Q: What does GGA-PBEsol give for WMoRh2 (Pmmm, #47) (remark: without LO-TO splitting)?
A: The highest optical phonon frequency at Γ is 243 1/cm.